We ran r2SCAN on Sc6P5 (space group C2/m) and found that its enthalpy of formation is -1.55 eV atom⁻¹.
When Cu3Mo2O9 (space group Pnma) is calculated with r2SCAN+U, the average QTAIM atomic volume of Cu is 9.9 Å3, the average QTAIM atomic volume of Mo is 11.2 Å3 and the average QTAIM atomic volume of O is 15.7 Å3.